WC predicts that GaZn₂AgO₄ [Aem2] (remark: doubtful: the gap is so narrow that the bands may be crossed or inverted) has a calculated band gap E_g of 0.09 eV.
PBEsol predicts that GaMn₄C₂As [P6̄m2] (under 1.5 GPa pressure) has a calculated band gap E_g of 0.00 eV.
r2SCAN+D3(BJ) gives MgSiO3 [P21/c] (+2% biaxial strain in the (100) plane) a calculated band gap E_g of 5.61 eV. In the lab, unstrained MgSiO3 (enstatite, Pbca) shows a band gap of 8.8 eV (300 K, normal-incidence specular reflectance).
PBEsol gives WCrNi [Imma] (+1% biaxial strain in the (010) plane) a calculated band gap E_g of 0.00 eV.